According to r²SCAN on r²SCAN+rVV10 geometries, an Al atom (bonded to 3 N, and to Ru of the surface) of intact adsorbed Al(NMe2)3 on ruthenium (0001) bearing a complete H adlayer in the fcc positions (adsorption density 0.99 nm⁻²) (remark: a bond of the surface opens) has a Bader charge of Al (ground state) of 2.37 e, a Bader charge of Al (with the core hole, counting its charge) of 2.29 e and an adsorbate's gain of Bader electrons with the core hole (which overstates the charge transfer) of 1.00.
According to G0W0 from r²SCAN + r²SCAN relaxation energies, a Si-on-N substitution in monoclinic Al7BN8 in Cm (ordered alloy, 2a site coordinated by 1 B and 3 Al at an average distance of 1.83 Å) (remark: the host's gap may be too narrow; not converged with the cell's size; not checked against measurements) has a transition level above valence band (0/-1) of 3.47 eV.
According to r2SCAN, a vacant O site neighboring a N-on-O substitution in monoclinic HfO2 (O sites: CN = 3 to Hf, d_avg = 2.08 Å, and CN = 3 to Hf, d_avg = 2.08 Å, M = 1 μB (q = +2), 0 μB (q = +1), metastable at q = +1) (remark: one charge is never the lowest (negative U); this method missed its lab check) has a transition level above valence band (+2/+1) of 1.13 eV and a transition level below conduction band (+2/+1) of 3.45 eV.
At the ωB97X-D3(BJ) level, the bimolecular oxidative-addition reaction between Pt(CH2CHCH2)2(g) and H2O(g) producing PtH(CH2CHCH2)2(OH)(g) shows an activation entropy at 298 K and 1 bar (from separated reactants, singlet path) of -124.9 J/(mol K) and a zero-point contribution to the activation enthalpy (from separated reactants, singlet path) of -4.9 kJ/mol.